Calculated properties

We ran r²SCAN+rVV10 on the band of the bend of OH bonded to Ge (the lower in wavenumber of 2 such; one mode per cell) at the reacting site after the step O-H* + Hf(NEtMe)4 → O-Hf(NEtMe)3* + HNEtMe on Ge(100)-2×1 saturated with one OH and one H per dimer (OH groups aligned on one side of the row) (cell area 1.3 nm²) (remark: not checked against measurements; the product may have lower forms) and found that its infrared intensity (per cell, field normal to the surface) is 18 km/mol. We ran rev-vdW-DF2 on the band of the bend of CH bonded to two C and Mo (the 5th highest in wavenumber of 6 such; one mode per cell) at the reacting site after the step aniline → NHPh* + H* (aniline dissociates at a bond to H) on bare molybdenum (110) substrate (cell area 1.1 nm²) (remark: not checked against measurements; the product may have lower forms) and found that its infrared intensity (per cell, field normal to the surface) is 2.4 km/mol. We ran rev-vdW-DF2 on the band of the Si-O stretch of O bonded to La and Si (one mode per cell) at the reacting site after the step La-O-H* + HfCl4 → La-O-HfCl3* + HCl (earlier: LaCp3 binds at O-H and loses Cp as CpH, then H2O replaces the grafted group's Cp with OH, releasing CpH (twice)) on (101)-oriented alpha-cristobalite SiO₂ with 4.9 Q3 Si-OH surface sites per nm² (cell area 1.6 nm²) (remark: not checked against measurements; the product may have lower forms) and found that its infrared intensity (per cell, field normal to the surface) is 19 km/mol. When the band of the Ga-H stretch of GaH bonded to three N (2 modes per cell) at the reacting site before the step H* + H* → H2(g) (at two neighbouring top atoms (Ga-H and Ga-H); with H on three top atoms in four) on H-covered GaN(0001) (cell area 1.0 nm²) is calculated with r²SCAN+rVV10 (remark: not checked against measurements), the infrared intensity (per cell, field normal to the surface) is 58 km/mol. We ran rev-vdW-DF2 on the band of the skeletal bend at C bonded to three C and Ru (the 2nd highest in wavenumber of 4 such; one mode per cell) at the reacting site after the step Ru(EtCp)2 → C14H17Ru* + H* (Ru(EtCp)2 dissociates at a C-H bond of an ethyl's CH3) on Ir(111) surface with a (2×2) overlayer of O in fcc hollows at 0.25 ML coverage (cell area 1.0 nm²) (remark: not checked against measurements; the product may have lower forms) and found that its infrared intensity (per cell, field normal to the surface) is 0.0 km/mol. When the band of the C-H stretch of CH bonded to two C and Pt (the higher in wavenumber of 2 such; 3 modes per cell) at the reacting site after the step Pt(MeCp)Me3 → Pt(MeCp)Me2* + Me* on Ru(0001) covered by a quarter monolayer of hcp-hollow O in a (2×2) structure (cell area 1.0 nm²) is calculated with GGA-PBEsol (remark: not checked against measurements; the product may have lower forms), the infrared intensity (per cell, field normal to the surface) is 2.1 km/mol. We ran rev-vdW-DF2 on the band of the antisymmetric Mo-F stretch of F bonded to Al and Mo (mixed with the motion of the slab's own bonds; 2 modes per cell) at the reacting site after the step MoF6 → MoF5* + F* on bare aluminum (111) substrate (cell area 1.1 nm²) (remark: not checked against measurements; the product may have lower forms; less sure, as it couples to atoms that were held) and found that its infrared intensity (per cell, field normal to the surface) is 0.3 km/mol. We ran GGA-PBEsol on the band of the O-H stretch of OH bonded to Hf (one mode per cell) at the reacting site before the step O-H* + TiCl4 → O-TiCl3* + HCl on hydroxylated m-HfO₂(-111) with 2.3 terminal and 2.3 bridging OH groups per nm² (cell area 1.3 nm²) (remark: not checked against measurements) and found that its infrared intensity (per cell, field normal to the surface) is 11 km/mol. We ran GGA-PBEsol on the band of the twist of NH2 bonded to Hf and Si (mixed with the rock of NH2 bonded to Hf and Si; the lower in wavenumber of 2 such; one mode per cell) at the reacting site after the step N-H* + N-Hf(NH2)3* → (N)2Hf(NH2)2* + NH3 (earlier: HfCl4 binds at N-H and loses Cl as HCl, then NH3 replaces the grafted group's Cl with NH2, releasing HCl (three times)) on β-Si₃N₄(0001) with surface densities of 6.0 nm⁻² for NH₂ and 6.0 nm⁻² for NH (cell area 1.5 nm²) (remark: not checked against measurements; the product may have lower forms; rough, from few k-points) and found that its infrared intensity (per cell, summed over both in-plane directions) is 69 km/mol. We ran r²SCAN+rVV10 on the band of the Ti-Cl stretch of Cl bonded to Ti (mixed with the Ti-Cl stretch of Cl bonded to Ga and Ti; Zn-O stretch of OH bonded to two Zn; the lower in wavenumber of 2 such; one mode per cell) at the reacting site after the step O-H* + TiCl4 → O-TiCl3* + HCl on amorphous InGaZnO₄ with a surface OH density of 6.9 nm⁻² (cell area 1.2 nm²) (remark: not checked against measurements; one small patch, and a learned potential made the glass; the product may have lower forms; less sure, as it couples to atoms that were held) and found that its infrared intensity (per cell, field normal to the surface) is 24 km/mol. When the band of the bend of OH bonded to three Al (the highest in wavenumber of 4 such; 2 modes per cell) at the reacting site after the step O-H* + SiMe3(NMe2) → O-SiMe3* + HNMe2 on hydroxylated α-Al₂O₃(1-102) surface with 4.1 terminal and 4.1 bridging OH groups per nm² (cell area 1.2 nm²) is calculated with GGA-PBEsol (remark: not checked against measurements; the product may have lower forms), the infrared intensity (per cell, field normal to the surface) is 8.8 km/mol. When the band of the bend of OH bonded to two La (mixed with the bend of OH bonded to three La; the 2nd highest in wavenumber of 3 such; one mode per cell) at the reacting site before the step O-H* + MoO2Cl2 → O-MoO2Cl* + HCl on hydroxyl-covered (0001) facet of hexagonal-phase La₂O₃ (10.0 OH/nm²) (cell area 1.2 nm²) is calculated with rev-vdW-DF2 (remark: not checked against measurements; one of several forms of this termination), the infrared intensity (per cell, field normal to the surface) is 16 km/mol. We ran r²SCAN+rVV10 on the band of the antisymmetric W-O stretch of O bonded to three W (the higher in wavenumber of 2 such; 8 modes per cell) on W(110)-(2×1)-O surface, 0.5 ML O in threefold hollows (cell area 1.1 nm²) (remark: not checked against measurements) and found that its infrared intensity (per cell, field normal to the surface) is 0.7 km/mol. When the band of the symmetric B-H stretch of BH2 bonded to two Ge (one mode per cell) at the reacting site after the step B2H6(g) → BH3* + BH3(g) (at two bonded surface atoms (bare Ge and bare Ge)) on otherwise H-saturated Si(110) surface (cell area 1.3 nm²) is calculated with GGA-PBEsol (remark: not checked against measurements; the product may have lower forms; rough, from few k-points), the infrared intensity (per cell, summed over both in-plane directions) is 2.0 km/mol. We ran GGA-PBEsol on the band of the antisymmetric deformation of CH3 bonded to Si (6 modes per cell) at the reacting site after the step O-H* + SiMe3(NMe2) → O-SiMe3* + HNMe2 on TiN(111) with 1 ML O in the next-layer N positions and H on one third of the O (cell area 0.9 nm²) (remark: not checked against measurements; an idealized termination; the product may have lower forms) and found that its infrared intensity (per cell, field normal to the surface) is 14 km/mol. When the band of the twist of CH2 bonded to C and S (mixed with the rock of CH3 bonded to C; the lower in wavenumber of 2 such; one mode per cell) at the reacting site after the step EtSH → SEt* + H* (EtSH dissociates at a bond to H) on bare Co(0001) (0.8 nm² cell) is calculated with GGA-PBEsol (remark: not checked against measurements; the product may have lower forms), the infrared intensity (per cell, field normal to the surface) is 0.2 km/mol.